First-principles data

[HSE06+D3] Rb4BiBr3 (space group P2_1/m, no. 11): volumetric mass density = 4.08 g/cc, E_compound − E_competing phases = 39 meV per atom
[DFT-r2SCAN] Gd5Pb3 (space group P6_3/mcm, no. 193): volumetric mass density = 9.57 g/cc, energy of cohesion = 4.27 eV atom⁻¹, density of states at the Fermi level = 0.30 per eV per atom
[r2SCAN+rVV10] RbMgPO4·6H2O (space group Pmn2_1, no. 31): volumetric mass density = 2.25 g/cc, E_compound − E_competing phases = -13 meV per atom, energy of cohesion = 4.07 eV atom⁻¹
[DFT-r2SCAN] LiScSi2O6 (space group C2/c): volumetric mass density = 3.07 g/cc, E_compound − E_competing phases = -5 meV per atom, energy of cohesion = 6.37 eV atom⁻¹
[r2SCAN+rVV10] Cs2MnSe2 (space group Ibam, no. 72): volumetric mass density = 4.47 g/cc, E_compound − E_competing phases = -35 meV per atom, energy of cohesion = 3.40 eV atom⁻¹
[DFT-r2SCAN] α-LiFeO2-type lithium indium oxide: volumetric mass density = 5.86 g/cc, E_compound − E_competing phases = -42 meV per atom, energy of cohesion = 4.36 eV atom⁻¹
[r2SCAN+rVV10] Ca2Eu2Sb2O (space group I4/mmm, no. 139): volumetric mass density = 5.78 g/cc, E_compound − E_competing phases = -33 meV per atom, energy of cohesion = 4.42 eV atom⁻¹, density of states at the Fermi level = 0.07 per eV per atom
[DFT-r2SCAN] CsNdZnO3 (space group P6_3/mmc, no. 194): volumetric mass density = 5.72 g/cc
[r2SCAN+rVV10] manganese bismuth telluride (space group R-3m, no. 166): volumetric mass density = 7.21 g/cc, E_compound − E_competing phases = 6 meV per atom, energy of cohesion = 2.99 eV atom⁻¹
[DFT-r2SCAN] NaBaP (space group P-62m, no. 189): volumetric mass density = 3.72 g/cc, E_compound − E_competing phases = -82 meV per atom, energy of cohesion = 3.15 eV atom⁻¹
[r2SCAN+U] SrMnO3 (space group C2221): volumetric mass density = 5.42 g/cc, E_compound − E_competing phases = -42 meV per atom
[r2SCAN+U+rVV10] MnPO4·H2O (space group C2/c): volumetric mass density = 3.19 g/cc, E_compound − E_competing phases = -43 meV per atom